MnP-type NiSi(0 0 1) slab, 5.5 Å thin film
functional: revPBE
remark: doubtful: it includes the strain energy of another functional's geometry
E_surf: 1.77 J/m^2

Ga2AlP3(11-20) slab (P3m1), 5.8 Å thin film
functional: PBEsol
remark: doubtful: it includes the strain energy of another functional's geometry
E_surf: 0.97 J/m^2

Cd2Zn3S5(11-20) slab (R3m), 7.9 Å thin film
functional: rev-vdW-DF2
remark: doubtful: it includes the strain energy of another functional's geometry
E_surf: 0.48 J/m^2

HfCoNiSi2(1 0 0) slab (I-4m2), 7.4 Å thin film
functional: PBE+rVV10L
remark: doubtful: it includes the strain energy of another functional's geometry
E_surf: 2.63 J/m^2

B27 FeB(0 0 1) slab, 4.0 Å thin film
functional: r2SCAN
remark: doubtful: it includes the strain energy of another functional's geometry
E_surf: 2.45 J/m^2

corundum-type In2O3 (R-3c), (0001) surface, 4.9 Å film
functional: CHGNet 0.3.0 (machine-learned potential)
E_surf: 0.77 J/m^2

La3Sc(1 0 0) slab (Imm2), 7.2 Å thin film
functional: PET-OMAD-S (machine-learned potential)
E_surf: 0.80 J/m^2

TiNbC2(11-20) slab (R-3m), 9.3 Å thin film
functional: PBEsol
E_surf: 3.73 J/m^2

BaPtSi(0 0 1) slab (P2_13), 13.3 Å thin film
functional: PBE
remark: doubtful: it includes the strain energy of another functional's geometry
E_surf: 0.98 J/m^2

YSc2N3 (I4/mmm), (110) surface, 4.6 Å film
functional: PET-OMAD-S (machine-learned potential)
E_surf: 1.11 J/m^2

NbVO5 (Cm), (010) surface, 5.6 Å film
functional: PET-OMat-S+D3(BJ) (machine-learned potential)
E_surf: 0.66 J/m^2

A7 Sb(0001) slab, 7.4 Å thin film
functional: PBEsol
E_surf: 0.28 J/m^2